| compound | case | functional | remark | migration barrier over 10 Å from the lowest-energy site [eV] |
|---|---|---|---|---|
| amorphous Nb2O5 with one added Co atom | charge state +2, averaged over cells | HSE06 on r2SCAN geometries | not checked against measurements; a learned potential made the glass | 1.47 |
| amorphous WO3 with one added Ru atom | charge state +3, averaged over cells | DD-PBE0 on r2SCAN geometries | not checked against measurements; a learned potential made the glass; a lower path may be missing; the glass settles at the lowest site, which raises the barrier | 2.59 |
| amorphous HfO2 with one added Fe atom | charge state +2, averaged over cells | DD-PBE0 on r2SCAN geometries | not checked against measurements; a learned potential made the glass; a lower path may be missing | 2.83 |
| amorphous TeO2 with one added Ru atom | charge state 0, averaged over cells | PBEsol on r2SCAN geometries | not checked against measurements; a learned potential made the glass; a lower path may be missing | 2.74 |